Calculated properties

Crystal	System	Functional	Remark	Result
hydroxylated monoclinic HfO2(001), with 7.6 bridging OH per nm², then modified (added HCl: 7.6 per nm²)	recoil ejection of HCl from the surface, one trajectory at 0 K in a 1.06 nm² cell, HCl (no covalent bonds to the surface, Cl highest) recoiling as a whole along the outward normal with 0.3624 eV	r²SCAN molecular dynamics	-	potential energy gain after 38.8 fs 0.07 eV; potential energy gain after 83.8 fs 0.16 eV; potential energy gain after 139.3 fs 0.22 eV
Si(100)-(2×1):H with one H per dimer Si atom	one impact of a neutral 50 eV Ar atom, incident at 0° to the surface normal, trajectory 0.35 Å from H (height 1.4 Å above the top) and 0.28 Å from a top-level Si, 0 K slab, depth zero at the host's highest atom and increasing inward	r²SCAN molecular dynamics	one trajectory, not a mean	potential energy gain after 0.8 fs 0.00 eV; potential energy gain after 5 fs 0.15 eV; potential energy gain after 9.2 fs 1.18 eV; potential energy gain after 13.5 fs 4.47 eV; potential energy gain after 18 fs 5.53 eV; potential energy gain after 23.1 fs 17.43 eV